When CaYO4 in #8 is calculated with GGA-PBEsol, the V/N is 13 Å³ per atom. We ran GGA-PBEsol on the (100) surface of TiAl6 in C2/m (4.7 Å film) (remark: doubtful) and found that its near-Fermi-level density of states (DOS, window half-width ≈ 0.2 eV) is 0.633 states/eV per atom. We ran HSE06 on the (10-10) face of Sr2CdO3 in #164 (film thickness 6.1 Å) (remark: doubtful: the cells may differ in a second way, such as a distortion that only some of them made, so their differences needn't come from the stated change) and found that its γ_surf is 1.1 J/m². When the (110) face of Sc2VC2 in #15 (film thickness 9.1 Å) is calculated with OFR2, the work function Φ is 2.7 eV. We ran TM on Sc substituting for Zr (site 2 of 2) in ZrMoN2 in R-3 (1 in 12) (remark: doubtful: it includes the strain energy of another functional's geometry) and found that its substitutional energy is 0.0 eV. We ran WC on the point defect Vac_Ba^0 (site 1 of 3) in Ba2Rh in #164 (36-atom host supercell, Ba-rich regime) (remark: doubtful: it includes the strain energy of another functional's geometry) and found that its formation enthalpy is 3.4 eV. When MoNi2Cu in #123 is calculated with SevenNet-0 (machine-learned potential) (remark: doubtful: it relaxed to a cell whose proportions differ from the given one's by over 8%), the formation energy per atom is 0.0 eV/atom. When a (010) thin film of CaNiAl (roughly 8 angstroms thick, using the ordered phase's crystallographic axes, outermost nickel atoms replaced by palladium) is calculated with GGA-PBEsol, the work function Φ is 3.2 eV.